Q: What does r²SCAN give for CoGdSi3(101) (space group I4mm) (terminated by a half-occupied layer of Gd over Si)?
A: The E_vac − E_F is 3.01 eV.